{"formula": "freestanding (001)-oriented Hf₀.₅Zr₀.₅O₂ thin film 6 cation layers thick, cut from the ferroelectric orthorhombic Pca2_1 phase", "case": "P ∥ c, Hf/Zr layer-ordered, 1×2 supercell, passivated by 2 OH⁻ on the +P face and 2 H⁺ on the −P face, 1 Ba_Hf + 1 V_O per 53 Å², dopants in the top cation layer of the +P face", "xc": "r²SCAN+rVV10", "remark": "not checked against measurements; includes a lasting rearrangement of the host", "Ba incorporation energy per Ba (rock-salt BaO in, monoclinic HfO₂ out) [eV per Ba]": -1.824}
{"formula": "a free-standing (110) film of 6 cation layers cut from rutile (P42/mnm) TiO2", "case": "2×1 cell, bare, doped with 1 Ba for Ti and 1 O vacancy per 38 Å² cell, dopants in the second cation layer", "xc": "one-shot HSE06 on r²SCAN+rVV10 orbitals and geometries", "remark": "not checked against measurements", "solution energy (taking up rock-salt BaO and giving off rutile TiO2) [eV per Ba]": 0.163}